Crystal, Case, Functional, Remark, Quadrupole coupling C_Q of ¹⁷O [MHz]
amorphous InGaZnO4, "O atom (bonded to 2 In and 2 Ga; 2.99 Å from the defect) at an O vacancy holding two H (charge +2; as one H on metal and a hydroxyl; the missing O was bonded to 3 In and 1 Zn; nearest metals In at 2.0 Å, In at 2.3 Å, In at 2.4 Å, Zn at 2.4 Å and Zn at 3.0 Å)", HSE06 on r2SCAN geometries, "such values missed their lab check; a learned potential made the glass; the sign means little, as η is near 1", 2.20